DFT results

According to rSCAN, AsGaIn2Sb2 (space group P3m1, trigonal) has an enthalpy of formation of -0.26 eV/atom.

According to DFT-PBE, HfN2Zr (space group P-6m2, hexagonal) has an enthalpy of formation of -1.71 eV/atom.

At the rSCAN level, CdLuSn (space group F-43m, cubic) shows an enthalpy of formation of -0.17 eV/atom.

According to DFT (LDA), AsPRu2Zr2 (space group P-6, hexagonal) has an enthalpy of formation of -1.05 eV/atom.

According to r2SCAN+D3(BJ), Bi6Se2Te7 (space group C2/m, monoclinic) has an enthalpy of formation of -0.29 eV/atom.

According to MACE-MPA-0 (machine-learned potential), HfO7TiY2 (space group Cm, monoclinic) has an enthalpy of formation of -3.51 eV/atom.

At the MS2 level, CuAu-ordered CuInTe2 (space group P-4m2, tetragonal) shows an enthalpy of formation of -0.24 eV/atom. As measured, CuInTe2 (I-42d) has a formation enthalpy of -107.1 kJ/mol.

At the DFT (LDA) level, C15 ScAl2 (space group Fd-3m) shows an enthalpy of formation of -0.54 eV/atom. When it is measured, the formation enthalpy is -141.6 kJ/mol (reaction calorimetry).

At the DFT-PBE level, Ca2TiVO6 (space group P4/mmm) (remark: doubtful: it includes the strain energy of another functional's geometry) shows an enthalpy of formation of -2.89 eV/atom.

At the DFT-PBE level, Au8HfSb4Sr (space group C2/m, monoclinic) shows an enthalpy of formation of -0.18 eV/atom.

At the PET-OMat-S (machine-learned potential) level, Mg2PtPb (space group P63/mmc) shows an enthalpy of formation of -0.36 eV/atom.

At the TPSS level, V3Ga2N (space group P4132) (remark: doubtful: it includes the strain energy of another functional's geometry) shows an enthalpy of formation of -0.66 eV/atom.

According to SevenNet-l3i5 (machine-learned potential), Pb2SSe (space group Amm2, orthorhombic) (remark: doubtful: it includes the strain energy of another functional's geometry) has an enthalpy of formation of -0.50 eV/atom.

According to DFT-PBEsol, Cl5K3Zn (space group I4/mcm, tetragonal) has an enthalpy of formation of -1.74 eV/atom.

According to rVV10, AlB2Sb3 (space group P3m1, trigonal) has an enthalpy of formation of 0.55 eV/atom.

According to DFT-PBEsol, TiNb5N6 (space group R32) has an enthalpy of formation of -1.45 eV/atom.

At the PET-OMat-S (machine-learned potential) level, Ca2HgSb (space group Fm-3m, cubic) shows an enthalpy of formation of -0.73 eV/atom.

According to DFT-r2SCAN, LaLiO7V2 (space group I-4m2, tetragonal) has an enthalpy of formation of -2.87 eV/atom.

According to MACE-MPA-0 (machine-learned potential), BiNaTe2 (space group R-3m, rhombohedral) has an enthalpy of formation of -0.58 eV/atom.

According to PET-OMAD-S (machine-learned potential), C2Si5 (space group R3m, rhombohedral) has an enthalpy of formation of 0.58 eV/atom.

According to rSCAN, CNNbTa (space group R3m, rhombohedral) (remark: doubtful: it includes the strain energy of another functional's geometry) has an enthalpy of formation of -0.98 eV/atom.

According to PET-MAD-S 1.6 (machine-learned potential), P4Si3 (space group P31c, trigonal) has an enthalpy of formation of -0.04 eV/atom.

According to rev-vdW-DF2, Zr2S3Se (space group P3m1) has an enthalpy of formation of -1.62 eV/atom.

At the r2SCAN+rVV10 level, CoFe (space group P3m1, trigonal) (remark: doubtful: it includes the strain energy of another functional's geometry) shows an enthalpy of formation of 0.04 eV/atom.

According to DFT-r2SCAN, AgK5Te3 (space group P-62m, hexagonal) has an enthalpy of formation of -0.95 eV/atom.

At the DFT-PBEsol level, Li2MnO3 (space group C2/m, monoclinic) (remark: not the ground state) shows an enthalpy of formation of -1.64 eV/atom.

At the DFT-PBE level, Al4Ni2PtRu (space group R-3m, rhombohedral) shows an enthalpy of formation of -0.74 eV/atom.

At the rev-vdW-DF2 level, NbS8W3 (space group P-6m2, hexagonal) (remark: doubtful: it includes the strain energy of another functional's geometry) shows an enthalpy of formation of -1.00 eV/atom.

At the MACE-MPA-0 (machine-learned potential) level, AuC4CoRb4 (space group P-3m1, trigonal) shows an enthalpy of formation of 0.11 eV/atom.

At the DFT-PBEsol level, AsGa3P2 (space group Imm2, orthorhombic) (remark: doubtful: it includes the strain energy of another functional's geometry) shows an enthalpy of formation of -0.37 eV/atom.

At the PET-OMAD-S (machine-learned potential) level, B3In2P5 (space group Imm2, orthorhombic) shows an enthalpy of formation of -0.06 eV/atom.

At the TPSS level, AsBa2O6Ta (space group Fm-3m, cubic) shows an enthalpy of formation of -2.53 eV/atom.